## IrSbP (P2_1/c, No. 14)
HSE06 results
computed band gap: 1.46 eV

## Ho3AlS6 (R3)
HSE06 results
remark: 4f levels left out
computed band gap: 3.10 eV

## Cs2CuVS4 (Imm2)
r2SCAN+rVV10 results
computed band gap: 1.42 eV

## MnGe5As2 (P3m1, No. 156)
r2SCAN results
computed band gap: 0.00 eV

## hafnium manganese tin arsenide HfMn6Sn4As2 (P6/mmm, No. 191)
r2SCAN results
computed band gap: 0.00 eV

## cesium magnesium telluride Cs2Mg2Te3 (C2/m, No. 12)
HSEsol results
computed band gap: 2.50 eV

## β-SbO2 (C2/c, No. 15)
DD-r2SCANH with spin-orbit coupling results
computed band gap: 4.36 eV
observed: SbO2 (phase not stated): optical gap = 2.95 eV (UV spectroscopy)

## rubidium chromium chloride RbCrCl3 (P3_121, No. 152)
r2SCAN+U results
computed band gap: 0.16 eV